Calculated properties

DFT (PBEsol) gives perovskite BaTiO3 with 4 Na for Ba and 4 Nb for Ti in 8 formula units (one quasi-random cell, stress-free) (remark: not checked against measurements) a ΔE$_f$ w.r.t. 0.5 BaTiO$_3$ + 0.5 NaNbO$_3$ (both perovskite) of 88.8 meV per formula unit.